DFT results

- Ga2Al2GeO8 (space group No. 12), neutral antisite gallium on the aluminum sublattice (Ga_{Al}), 26 atoms per supercell: PBE0@PBE theoretical widest gap near the Fermi level 5.579 eV, theoretical gap between filled and empty levels 5.579 eV